DFT results

[HSE06 with spin–orbit coupling] AgBO2 [Cc], p-type transport: highest power factor normalised by the relaxation time at 300 K = 9.1 ×10¹⁰ W/(m K² s), highest power factor normalised by the relaxation time at 600 K = 19 ×10¹⁰ W/(m K² s), highest power factor normalised by the relaxation time at 900 K = 29 ×10¹⁰ W/(m K² s)
[r2SCAN with spin–orbit coupling] Er2O2(CN2) [P-3m1], electrons as charge carriers: highest power factor normalised by the relaxation time at 300 K = 3.8 ×10¹⁰ W/(m K² s), highest power factor normalised by the relaxation time at 600 K = 14 ×10¹⁰ W/(m K² s), highest power factor normalised by the relaxation time at 900 K = 28 ×10¹⁰ W/(m K² s)